Calculated properties

crystal, symmetry, system, functional, remark, substitutional energy [eV]
ScHCl, R-3m, "Lu incorporated on the Sc sublattice, 1 out of 8", HSE06+D3(BJ), -, 0.09
CsMg2Cd2As3, Pmmm, "Al substituting for Cd, 1 in 8", r2SCAN, doubtful, 0.22
Zr5TaSb2, C2/c, "As incorporated on the Sb sublattice, 1 out of 8", PBEsol, -, -0.36
VW2B2, P4/mbm, "Hf incorporated on the vanadium sublattice, 1 out of 6", MACE-MPA-0 (machine-learned potential), -, 0.97
full-Heusler TiNi2Sn, -, "Sb incorporated on the Sn sublattice, 1 out of 8", r2SCAN, -, 0.15
akimotoite (MgSiO3), R-3, "Cd substituting for Si, 1 in 8", MACE-MPA-0 (machine-learned potential), -, 8.35
Ta2Ru3Co3, P-4m2, "Pt incorporated on the Co sublattice (next to 4 Co, 4 Ru and 4 Ta), 1 out of 12", r2SCAN, -, -1.22
Ca3Ni7B2, C2/m, "Ag substituting for Ni (12-fold site), 1 in 21", PBEsol, -, 1.04
SnGe5Te6, Cm, "In incorporated on the Ge sublattice (site 4 of 5), 1 out of 15", AM05, doubtful: it includes the strain energy of another functional's geometry, -0.14
GaI2, C2/m, "Ge substituting for Ga, 1 in 8", rVV10, doubtful, 0.98
Y4Pd3Cu, Pmm2, "Sr substituting for Y (next to 7 Pd), 1 in 16", HSE06, -, 1.02
potassium trifluorostannate(II) (KSnF3), P21/m, "Sr incorporated on the K sublattice, 1 out of 6", optB86b-vdW, doubtful: it includes the strain energy of another functional's geometry, -1.19
Ti3Co5, Cmmm, "Sc incorporated on the Ti sublattice (10-fold site), 1 out of 12", PET-OMat-S (machine-learned potential), -, 0.51
1T-HfS2, P-3m1, "Gd substituting for Hf, 1 in 9", rVV10, -, 0.39
Zr3TaWC5, R3m, "vanadium incorporated on the Zr sublattice (site 3 of 3), 1 out of 12", HSE06, doubtful: the result may have an error that comes from the set-up or the analysis, 1.32
HfTaB4, P6/mmm, "Sc incorporated on the Hf sublattice, 1 out of 4", r2SCAN+rVV10, -, -0.55